Computed values

| formula | system | method | remark | result |
|---|---|---|---|---|
| a-InGaZnO4 (low density, 5.53 g/cc) | O atom (bonded to 2 In and 2 Zn at 2.04 to 2.10 Å), quenched, defect-free, sample ID 3 | DFT-r2SCAN | such values missed their lab check; a learned potential made the glass | ¹⁷O quadrupolar coupling constant C_Q 4.52 MHz; quadrupolar asymmetry 0.06 |
| am-Ga2O3 | O atom (bonded to 3 Ga at 1.91 to 1.95 Å), quenched, defect-free, sample ID 3 | LAK on r2SCAN geometries | such values missed their lab check; a learned potential made the glass; the sign means little, as η is near 1 | ¹⁷O quadrupolar coupling constant C_Q 3.90 MHz |
| amorphous Ga-Zn-O with Ga:Zn = 1:5 | O atom (of a hydroxyl; neighbours Ga at 1.93 Å (which has 4 O), Zn at 2.12 Å (4 O), Zn at 2.37 Å (3 O); H at 0.979 Å; 0.98 Å from the defect) at interstitial H (charge -1; as a hydroxyl; nearest metals Zn at 2.3 Å, Zn at 2.4 Å, Ga at 2.5 Å, Zn at 2.5 Å and Zn at 2.6 Å) | HSE06 on r2SCAN geometries | such values missed their lab check; a learned potential made the glass; it may ionize in a larger cell; metals trap two of the electrons, and in HSE06 such forms are almost never as stable as charge +1; includes a lasting rearrangement of the glass | ¹⁷O quadrupolar coupling constant C_Q -5.18 MHz; quadrupolar asymmetry 0.29 |
| amorphous In-Ga-O with In:Ga = 3:1 | O atom (bonded to 4 In at 2.11 to 2.32 Å), quenched, defect-free, sample ID 1 | r2SCAN with semicore states | such values missed their lab check; a learned potential made the glass | ¹⁷O quadrupolar coupling constant C_Q -3.56 MHz |
| amorphous In-Ga-Zn oxide (In:Ga:Zn = 2:2:1) | O atom (bonded to 2 In and 1 Ga; 3.76 Å from the defect) at interstitial H (charge -1; as H on metal; nearest metals In at 1.7 Å, Ga at 2.5 Å, Ga at 2.6 Å, Ga at 3.3 Å and Ga at 3.3 Å) | DFT-r2SCAN | such values missed their lab check; a learned potential made the glass; the structure isn't a minimum in HSE06; usually not the lowest form at this charge | ¹⁷O quadrupolar coupling constant C_Q 4.54 MHz; quadrupolar asymmetry 0.35 |
| amorphous mixed oxide of indium, gallium and zinc in the atomic proportions 1:1:2 | O atom (bonded to 1 Ga and 3 Zn at 1.87 to 2.18 Å), quenched, defect-free, sample ID 4 | LAK on r2SCAN geometries | such values missed their lab check; a learned potential made the glass; the sign means little, as η is near 1 | ¹⁷O quadrupolar coupling constant C_Q -3.41 MHz |
| amorphous In-Ga-Zn oxide (In:Ga:Zn = 4:1:1) | O atom (bonded to 3 In and 1 Zn; 2.60 Å from the defect) at an O vacancy holding two H (charge +2; as one H on metal and a hydroxyl; the missing O was bonded to 3 In and 1 Zn; nearest metals Zn at 1.9 Å, In at 2.1 Å, In at 2.2 Å, In at 2.4 Å and In at 3.6 Å) | HSE06 on r2SCAN geometries | such values missed their lab check; a learned potential made the glass | ¹⁷O quadrupolar coupling constant C_Q 4.59 MHz |
| amorphous In-Zn-O with In:Zn = 1:5 | O atom (bonded to 3 In and 1 Zn; 2.89 Å from the defect) at an O vacancy holding two H (charge +2; as one H on metal and a hydroxyl; the missing O was bonded to 1 In and 3 Zn; nearest metals Zn at 1.9 Å, Zn at 2.2 Å, In at 2.3 Å, Zn at 2.8 Å and Zn at 3.1 Å) | DFT-r2SCAN | such values missed their lab check; a learned potential made the glass | ¹⁷O quadrupolar coupling constant C_Q 3.02 MHz; quadrupolar asymmetry 0.63 |
| amorphous In-Ga-O with In:Ga = 1:1 | O atom (bonded to 2 In and 1 Ga; to 2 In and 2 Ga without the defect; 3.36 Å from the defect) at interstitial H (charge -1; as a hydroxyl; nearest metals Ga at 2.4 Å, Ga at 2.5 Å, Ga at 2.5 Å, Ga at 2.8 Å and In at 2.9 Å) | DFT-r2SCAN | such values missed their lab check; a learned potential made the glass; it may ionize in a larger cell; metals trap two of the electrons, and in HSE06 such forms are almost never as stable as charge +1; includes a lasting rearrangement of the glass | ¹⁷O quadrupolar coupling constant C_Q 3.83 MHz; quadrupolar asymmetry 0.51 |
| amorphous In-Ga oxide (In:Ga = 1:2) | O atom (bonded to 1 In and 2 Ga; to 2 In and 2 Ga without the defect; 1.80 Å from the defect) at an O vacancy (charge +2; the missing O was bonded to 1 In and 2 Ga; nearest metals Ga at 2.1 Å, In at 2.1 Å, Ga at 2.2 Å, Ga at 2.6 Å and Ga at 3.4 Å) | LAK on r2SCAN geometries | such values missed their lab check; a learned potential made the glass; includes a lasting rearrangement of the glass | ¹⁷O quadrupolar coupling constant C_Q 4.32 MHz |
| amorphous mixed oxide of indium, gallium and zinc in the atomic proportions 3:2:1 | O atom (bonded to 2 In, 1 Ga and 1 Zn at 1.96 to 2.19 Å), quenched, defect-free, sample ID 2 | HSE06 on r2SCAN geometries | such values missed their lab check; a learned potential made the glass | ¹⁷O quadrupolar coupling constant C_Q 1.87 MHz |
| amorphous mixed oxide of indium, gallium and zinc in the atomic proportions 2:1:1 | O atom (bonded to 2 Ga and 1 Zn; 2.96 Å from the defect) at an O vacancy holding two H (charge +2; as one H on metal and a hydroxyl; the missing O was bonded to 2 Ga and 1 Zn; nearest metals Ga at 1.8 Å, Ga at 1.9 Å, Zn at 2.1 Å, Ga at 2.5 Å and Ga at 3.7 Å) | HSE06 on r2SCAN geometries | such values missed their lab check; a learned potential made the glass | ¹⁷O quadrupolar coupling constant C_Q 5.00 MHz |